DFT results

With DD-r²SCAN, we obtain for a complex of an oxygen dopant on a phosphorus site and an interstitial hydrogen atom in zinc-blende GaP (F$\bar{4}$3m) (in its lowest form at each charge) (remark: not checked against measurements) an Ω$_{rel}$ for q = +2 with E$_F$ at the valence-band maximum of 9.2 Å3, a defect relaxation volume in charge state +2 at E$_F$ = E$_{CBM}$ of 3.4 Å3, a lower bound over defect orientations of the formation energy change per unit tensile biaxial strain in the (001) plane, charge +2, Fermi level at VBM of -86 meV/%, a max. slope of formation energy vs. (001) biaxial tensile strain across orientational variants of the defect, q = +2, E$_F$ = VBM of -7 meV/%, a strain sensitivity of the defect formation energy under [110] uniaxial tensile stress, signed minimum over orientations (q = +2, Fermi level at VBM) of -46 meV/% and a formation energy change per unit tensile strain under [110] uniaxial stress, highest value over orientations, q = +2, E$_F$ at the valence band maximum of 30 meV/%. With HSE06-D3(BJ)//r²SCAN+rVV10, we obtain for the reaction SiH4(g) → SiH3* + H* (dissociative adsorption) at the two atoms of one dimer (bare Si and bare Si) on clean Si(001)-2×1 with −3.0% in-plane biaxial strain (2.22 nm² cell) (remark: not checked against measurements) a ΔE$_{ads}$ before reaction (negative if bound) of -0.53 eV and an E(product) − E(separated reactants) of -2.29 eV. Calculations on the reaction Si2H6* → 2 SiH3* on Mo(110) precovered with 4.5 N(CH3)2 per nm² (1.12 nm² cell) with RPBE//rev-vdW-DF2 (remark: not checked against measurements; it may split as it lands; the layer rearranges into a higher form than its reference, and a lower one may exist) yield a Δ$_r$E for separately adsorbed species of -1.46 eV. Calculations on a SrTiO$_3$/LaAlO$_3$ superlattice (perovskite structure, (110) orientation) (3 and 1 cation planes in turn, stress-free, space group Pmma) with r²SCAN+rVV10 (remark: not checked against measurements) yield an effective number of neighbours coordinating lanthanum of 11.3, a maximum atomic displacement of La relative to its ideal position of 0.03 angstrom, a mean Ti–X distance (X = bonded atom) of 1.945 angstrom, a smallest nearest-neighbor distance around Ti of 1.943 angstrom, an effective number of neighbours coordinating titanium of 6 and a maximum atomic displacement of Ti relative to its ideal position of 0.03 angstrom. Calculations on gaseous Ti(NH2)3⁻ (singlet, anion of: triamidotitanium) with ωB97X-D3(BJ) (remark: a ground state's spin is unsure; more diffuse functions might bind the anion more; the ion is at best metastable) yield a shortest Ti–N bond length (central atom to ligand) of 1.988 angstrom, a center-to-ligand d$_{max}$(Ti–N) of 1.994 angstrom, a minimum N-Ti-N angle of 118 degrees and a largest angle subtended at Ti by two N atoms of 124 degrees. With ωB97M-V/SMD//B3LYP-D4 with no outer waters, we obtain for aqueous [Ce(H3SiO4)(OH)(H2O)6]⁺ (square antiprismatic, doublet, ligand bound by 1 O, protonated at O ×3; ligand, in any protonation state: silicate) a Ce charge in Knizia's intrinsic atomic orbital scheme of 1.41 e, a Σq_IAO over the H$_3$SiO$_4$ ligand of -0.68 e, a mean net charge per inner-sphere water molecule in the intrinsic atomic orbital basis of 0.13 e, an IAO charge on the hydroxide ligand of -0.49 e, an IAO partial charge of the most positively charged hydrogen atom of 0.426 e and a spin population at the Ce center of 1.01. With r²SCAN+rVV10, we obtain for a gain peak (mostly the rock of CH3 bonded to N) in the infrared difference spectrum (after less before, reacting groups only, field normal to the surface, 20 cm-1 line width) of the step Ge-H* + Hf(NEtMe)4 → Ge-Hf(NEtMe)3* + HNEtMe on Ge(100)-(2×1), with one H on each dimer atom (1.3 nm² cell) (remark: the product may have lower forms) a harmonic vibrational wavenumber ν̃ of 1266 cm-1. With RPBE + defect scattering theory, we obtain for an interstitial phosphorus atom in Nb (Im$\bar{3}$m) a dilute-limit defect resistivity per at.% of 8.59 μΩ cm per at.%.